## free-standing (111) slab of polar orthorhombic (Pca21) Hf₀.₅Zr₀.₅O₂ with 5 cation layers, polar axis c, Hf and Zr in alternate planes, with 4 × (O added as a peroxide) on each face per 45 Å² cell
r2SCAN+rVV10 results
remark: not checked against measurements; the k-mesh can miss a band edge
electron affinity (from the bulk band edge, polarization's positive face): 2.95 eV
electron affinity (from the bulk band edge, polarization's negative face): 4.08 eV

## a free-standing (001) film of 2 cation layers cut from tetragonal (P42/nmc) ZrO2, indexed on a 3.6 × 3.6 × 5.2 Å cell, with 2 H2O taken up on each face per 26 Å² cell
one-shot HSE06 on r2SCAN+rVV10 orbitals and geometries results
remark: not checked against measurements; it may have no barrier to the lower form; sensitive to the arrangement of H; only metastable; the k-mesh can miss a band edge
electron affinity (from the bulk band edge, face with the higher vacuum level): 1.05 eV
electron affinity (from the bulk band edge, face with the lower vacuum level): 0.43 eV